Computed values

* B- and P-doped silica glass with B:P:Si = 3:2:14 (simulated as Si₂₈B₆P₄O₇₅), one HCl molecule, most favorable site in one cell, center to nearest glass atom 3.07 Å before insertion, shortest contact after insertion 1.88 Å for H–O: PBE0-D3(BJ) on r²SCAN+rVV10 geometries (remark: not checked against measurements; the glass is a bond-switching model; for the intact gas, which may also react with the glass) insertion energy (from the gas phase, negative when bound) -0.40 eV
* Pt in Fm3̄m, cubic, Clᵢ, lowest-energy site, Cl coordinated by 4 Pt, relative to gas-phase Cl₂: PBEsol on rescaled r²SCAN geometries (remark: not checked against measurements; run without spin, though r2SCAN would give the crystal moments; the small cell strains the interstitial, raising its energy) solution energy without ZPE correction 5.43 eV, energy of solution corrected for zero-point vibrations using r2SCAN frequencies 5.49 eV
* Co interstitial in a-Si₂N₂O, q = +2, midgap Fermi level, mean over the most stable site in each supercell: DD-PBE0 on r²SCAN geometries (remark: not checked against measurements; a learned potential made the glass; the guest binds to a flaw of the glass in some cells; the glass settled further in some cells) solution energy referenced to the isolated Co atom -1.07 eV
* TiAl₃ in I4/mmm, tetragonal, Zr_Al, energetically preferred site among the inequivalent ones: optB86b-vdW on r²SCAN geometries (remark: not checked against measurements) solution energy of Zr relative to bulk Zr and bulk Al 0.45 eV
* NbAl₃ in I4/mmm, tetragonal, bound F–vacancy pair, with the vacancy on the Al site,, most stable of the nonequivalent Al vacancy sites, F with 1 Al and 2 Nb neighbors, including vacancy formation, F uptake from HF with H₂ evolution, Al chemical potential set by pure Al: r2SCAN meta-GGA (remark: not checked against measurements) solution energy without ZPE correction 3.05 eV, solution energy E_sol including zero-point energy 2.98 eV
* RuTi in Pm-3m, Al on Ti's site: r2SCAN meta-GGA (remark: not checked against measurements) solution energy of Al relative to bulk Al and bulk Ti -0.40 eV
* Zr in P6₃/mmc, hexagonal, Ru_Zr: optB86b-vdW on r²SCAN geometries (remark: not checked against measurements) dissolution energy of Ru, referenced to bulk Ru 0.15 eV
* TiC in Fm-3m, interstitial Cu: r2SCAN meta-GGA (remark: not checked against measurements; it pushes an atom of C off its site) dissolution energy of Cu, referenced to bulk Cu 5.72 eV